Task: estimate the DFT (r2SCAN) result for YWO4 (I41/a).
Answer: cell length a 5.226 Å, cell parameter along the c axis 10.96 Å, volumetric mass density 7.469 g cm⁻³, average nearest-neighbor distance ⟨dNN⟩ 1.936 Å, shortest W–neighbor distance in the first coordination shell 1.863 Å and longest center-to-vertex distance in the W coordination polyhedron 1.863 Å

Q: What does PET-OMat-S (machine-learned potential) give for MgErNi4 (F-43m)?
A: The longitudinal acoustic velocity (polycrystalline average) is 5.019 km s⁻¹, the polycrystalline transverse sound velocity is 2.726 km s⁻¹ and the Debye temperature from elastic constants is 375.8 K.

Task: estimate the WC result for orthorhombic CsMg3CdAs3 (Pmm2).
Answer: hole conductivity effective mass (directional harmonic mean) 0.373 m_0

Task: estimate the DFT (LDA) result for rhombohedral S (R-3) (at 1 GPa).
Answer: hole conductivity effective mass (directional harmonic mean) 1.177 m_0

Task: estimate the DFT (r2SCAN) result for monoclinic CaCuSbTe3 (P21/m).
Answer: mean atomic volume 29.6 Å³/atom

Q: What does MACE-MPA-0 (machine-learned potential) give for tetragonal TiNi4Sn3 (I4/mmm)?
A: The frequency of the lowest Γ-point optical mode (negative values denote imaginary frequencies) is -76.67 cm⁻¹.

Q: What does PET-OMAD-S (machine-learned potential) give for orthorhombic CdMg4S3Te2 (Imm2)?
A: The K0 is 46 GPa.

Q: What does PET-OMat-S (machine-learned potential) give for rhombohedral Cu2AuSn4 (R-3m) (under 2.5 GPa)?
A: The mean atomic volume is 21.3 Å³/atom.

Task: estimate the PET-OMAD-S (machine-learned potential) result for monoclinic HfMoSn2S8 (C2/m) ((001)-plane biaxial strain: +1.6%, cell clamped out of plane).
Answer: ΔE vs. the undeformed cell 3.039 meV atom⁻¹ and average in-plane normal stress (+ tensile, − compressive) 1.320 GPa

Q: What does PET-MAD-S 1.6 (machine-learned potential) give for SrTa2Nb2O11 (Cm)?
A: The mean atomic volume is 15.5 Å³/atom.

Task: estimate the DFT (r2SCAN) result for monoclinic Ta2W3Ni (C2) (under 8 GPa).
Answer: calculated VBM–CBM gap 0.00 eV

Task: estimate the HISS result for tetragonal Mn2Pt10AsP (I4/mmm) (ferromagnetically ordered).
Answer: density of states N(E) averaged over approximately EF ± 0.4 eV 0.297 states/eV per atom, spin polarization near the Fermi level 1.37 % and maximum site-projected spin moment 4.541 μ_B

Task: estimate the r2SCAN+D3(BJ) result for hexagonal Ta2WMoSe8 (P-6m2) (-0.8% axial strain in the [11-20] direction).
Answer: density of states N(E) averaged over approximately EF ± 0.4 eV 0.347 states/eV per atom, ΔE vs. the undeformed cell 0.751 meV atom⁻¹ and uniaxial stress (tension positive) -1.356 GPa

Task: estimate the hybrid DFT (HSE06) result for Cd5Pb3S7Te (Cm).
Answer: calculated minimum direct band gap 2.612 eV and median optical transition energy 5.662 eV

Q: What does DFT (r2SCAN) give for LiAgSr2Te2F2 (P-4m2)?
A: The hole conductivity effective mass (directional harmonic mean) is 0.541 m_0.

Task: estimate the r2SCAN+D3(BJ) result for trigonal Zr2PtS6 (P-31m) (+2% biaxial strain parallel to (0001)).
Answer: median optical transition energy 3.761 eV, ΔE vs. the undeformed cell 6.894 meV atom⁻¹ and average in-plane normal stress (+ tensile, − compressive) 2.533 GPa

Task: estimate the DFT (PBEsol) result for hexagonal MnWC2 (P63/mmc).
Answer: volumetric mass density 11.89 g cm⁻³, average nearest-neighbor distance ⟨dNN⟩ 2.076 Å, cell length a 2.818 Å, cell parameter along the c axis 10.67 Å and mean C-site bond distance (CN = 6) 2.105 Å

Q: What does WC give for Mg4CdHgS6 (P1) (remark: doubtful: it includes the strain energy of another functional's geometry)?
A: The ΔEf is -1.10 eV atom⁻¹.

Task: estimate the PET-OMAD-S+D3(BJ) (machine-learned potential) result for hexagonal Cs4K2SbP (P-6m2) (-1% axial strain in the [0001] direction).
Answer: ΔE vs. the undeformed cell 0.354 meV atom⁻¹ and uniaxial stress (tension positive) -0.296 GPa

Q: What does SevenNet-0 (machine-learned potential) give for orthorhombic Ni3Fe (Pmmn) ((001)-plane biaxial strain: -3%, cell clamped out of plane)?
A: The ΔE vs. the undeformed cell is 24.09 meV atom⁻¹ and the average in-plane normal stress (+ tensile, − compressive) is -12.83 GPa.

Task: estimate the PBE0-1/3 result for trigonal Pb5CdS6 (P-3m1) (under 2 GPa).
Answer: calculated minimum direct band gap 1.831 eV

Task: estimate the DFT (r2SCAN) result for monoclinic Cd3Be2STe4 (Cm) (+1.5% shear deformation between [010] and [100]) (remark: doubtful).
Answer: hole conductivity effective mass (directional harmonic mean) 0.323 m_0

Q: What does hybrid DFT (HSE06) give for Ag6Si (R-3m)?
A: The ΔEf is 0.13 eV atom⁻¹.

Q: What does DFT (r2SCAN) give for tetragonal ScMnC2 (P4/nmm) (remark: doubtful)?
A: The single-crystal elastic constant C11 is 263.9 GPa, the single-crystal elastic constant C12 is 128.3 GPa, the single-crystal elastic constant C13 is 82.64 GPa, the single-crystal elastic constant C33 is 454.3 GPa and the single-crystal elastic constant C44 is -90.17 GPa.

Q: What does DFT (LDA) give for tetragonal CBr4 (carbon tetrabromide) (I-42m) (under 2 GPa)?
A: The hole conductivity effective mass (directional harmonic mean) is 0.901 m_0.

Task: estimate the r2SCAN+rVV10 result for Ta3Co4Ge2Si2 (Immm).
Answer: calculated VBM–CBM gap 0.00 eV

Q: What does DFT (PBEsol) give for trigonal PbBi2O6 (P-31m) (keeping the CaBi2O6 lattice)?
A: The K0 is 117 GPa.

Task: estimate the WC result for Cr2Ir2CoNi (Pm) (remark: doubtful: it includes the strain energy of another functional's geometry).
Answer: ΔEf -0.14 eV atom⁻¹

Q: What does DFT (r2SCAN) give for ZrVCu2Ga4 (P4mm) (+3% uniaxial strain along [100], other dimensions held)?
A: The average nearest-neighbor distance ⟨dNN⟩ is 2.613 Å, the shortest V–neighbor distance in the first coordination shell is 2.629 Å and the longest center-to-vertex distance in the V coordination polyhedron is 2.839 Å.

Task: estimate the DFT (r2SCAN) result for tetragonal Sr4Al2C (I41/amd).
Answer: ΔEf 0.12 eV atom⁻¹

Q: What does DFT (r2SCAN) give for La4CoBiSb (Amm2)?
A: The density of states N(E) averaged over approximately EF ± 0.2 eV is 0.660 states/eV per atom.

Q: What does DFT (r2SCAN) give for tetragonal Nb3Si2 (P4/mbm) (+1.6% biaxial strain parallel to (100))?
A: The density of states N(E) averaged over approximately EF ± 0.2 eV is 0.627 states/eV per atom, the ΔE vs. the undeformed cell is 8.701 meV atom⁻¹ and the average in-plane normal stress (+ tensile, − compressive) is 5.699 GPa.